## monoclinic rubidium sodium zinc selenide RbNaZnSe2 [C2/c], at the lattice parameters of RbNaZnS2
DFT-PBEsol results
hole mass (harmonic mean over directions): 0.559 m_e

## cubic perovskite CsZnF3
DFT-PBEsol results
remark: doubtful
hole mass (harmonic mean over directions): 1.341 m_e

## Ga6PAs5 [C2], +3% uniaxial strain along [100], other dimensions held
DFT-PBEsol results
hole mass (harmonic mean over directions): 0.080 m_e
energy relative to the unstrained cell: 7.725 meV/atom
uniaxial stress, positive in tension: 3.627 GPa

## SnPt3S8 [C2/m], +2.4% biaxial strain in the (100) plane, other dimensions held
DFT (LDA) results
hole mass (harmonic mean over directions): 1.427 m_e